formula & symmetry & method & remark & result \\
\hline
Sc$_{3}$P & Pnma & r²SCAN & - & bulk modulus K 78 GPa \\
orthorhombic Ru$_{4}$Si$_{3}$(001) on a trigonal MgI$_{2}$(0001) substrate & - & r2SCAN+rVV10 & this method failed a lab check: work of separation & ideal work of separation 0.479 J/m^2 \\
C2/c LuNbO4(010) on R-3m Bi2GeTe4(0001) & - & r2SCAN+rVV10 with HSE06 band edges & - & valence band offset of LuNbO$_{4}$ with respect to Bi$_{2}$GeTe$_{4}$ -3.29 eV; conduction band offset of LuNbO$_{4}$ with respect to Bi$_{2}$GeTe$_{4}$ 1.57 eV \\
tetragonal SrHCl(001) deposited on orthorhombic LaAsTe(100), coincidence cell 3 & - & r2SCAN+rVV10 with HSE06 band edges & - & valence band offset of SrHCl with respect to LaAsTe -4.01 eV; conduction band offset of SrHCl with respect to LaAsTe 0.573 eV \\